DFT results

| Compound | Functional | Result |
|---|---|---|
| InOBr/ZrNBr heterobilayer | HSE06 with r2SCAN's spin-orbit shift | calculated Eg(ZrNBr) 2.58 eV; calculated Eg(InOBr) 3.65 eV |
| HfSSe/HfS3 heterobilayer | HSE06 with r2SCAN's spin-orbit shift | calculated Eg(HfS3) 1.94 eV; calculated Eg(HfSSe) 1.41 eV |